compound  space group  system  theory  remark  result
Cs2TeI4  I4/mmm  Br substitutional on Te, 1 in 4  optB88-vdW  doubtful: it includes the strain energy of another functional's geometry  substitutional energy 0.56 eV
Hf3MnN  Cmcm  neutral vacant N site, 30-atom cell  optPBE-vdW  -  DOS within ~0.4 eV of EF 0.841 states/eV per atom
RhPt5In2  Pbam  neutral Pt-on-Rh antisite, 32-atom cell, from the pure elements  HSE06  doubtful: it includes the strain energy of another functional's geometry  E_form -0.32 eV
Ti5Ir3  P4/mmm  Mg substitutional on Ti (site 3 of 3), 1 in 20  PBEsol  -  DOS within ~0.4 eV of EF 0.794 states/eV per atom
AuAg4  I4/mmm  (110) slab, 8.1 Å film  PBEsol  -  E_vac − EF 4.45 eV
CoNi4Si10  I4/m  (100) slab, 8.5 Å film  HSE06  -  E_vac − EF 4.91 eV
TiHf2TaSe8  P2/m  Sb substitutional on Se (site 2 of 4), 1 in 16  HSE06+D3(BJ)  -  DOS within ~0.4 eV of EF 0.237 states/eV per atom
ordered GaAs0.5Sb0.5  P1  neutral vacant Sb site (site 1 of 4), 48-atom cell  r²SCAN  -  calculated gap between the highest occupied and lowest unoccupied levels 0.000 eV
Pd5Se4  P2_1/c  (010) slab, 9.2 Å film  HSE06  -  E_vac − EF 5.08 eV
PdNiCuIn2  P3m1  -  MACE-MPA-0 (machine-learned potential)  -  bulk modulus 96 GPa
Ta5Sn  -  film, in (010) orientation,, about 14 Å thick ({110} on the underlying cubic axes), with V for the outermost Ta  HSE06  -  magnetic moment 0.87 μB/atom
NbPtGe  Pnma  (010) slab, 3.9 Å film  v2-sregTM  -  E_vac − EF 4.47 eV
Pd3NiGa4  R3  -  AM05  -  DOS within ~0.4 eV of EF 0.321 states/eV per atom
CaCu2Zn2  I4/mmm  -  HSE06  -  calculated band gap 0.00 eV
Ag2Cu7  P-31m  -  r²SCAN+D4+SOC  -  DOS within ~0.4 eV of EF 0.292 states/eV per atom
palmierite-type Sr3V2O8  -  Hf substitutional on vanadium, 1 in 4  r²SCAN  -  total spin magnetic moment of the cell 1 Bohr magnetons; maximum local spin moment 0.242 Bohr magnetons
Ru3RhPt2  P3m1  -  HSE03  -  DOS within ~0.2 eV of EF 0.856 states/eV per atom
CaPd7  Fm-3m  -  PBEsol  -  DOS within ~0.4 eV of EF 1.157 states/eV per atom
ordered PbS0.2Te0.4Se0.4  Imm2  -  r²SCAN  -  heat of formation -0.58 eV/atom
ordered In0.5Ga0.5F3  R-3  (11-20) slab, 7.8 Å film  r²SCAN  -  E_vac − E_VBM 10.10 eV
In6Ga  C2/m  -  PBEsol  -  lattice parameter along the a axis 10.51 angstrom; cell length b 4.801 angstrom; lattice parameter c 6.813 angstrom
LaIrGe  P63/mmc  neutral H interstitial, 24-atom cell  OFR2  -  DOS within ~0.4 eV of EF 0.768 states/eV per atom
Ti3Mo2Zn  -  film, in (101) orientation,, about 9 Å thick ({310} on the underlying cubic axes)  optB86b-vdW  -  E_vac − EF 3.59 eV
Hf2TiMoN2  Amm2  -  PET-OMAD-S (machine-learned potential)  without LO-TO splitting  highest-frequency Γ mode without LO–TO splitting 614 cm⁻¹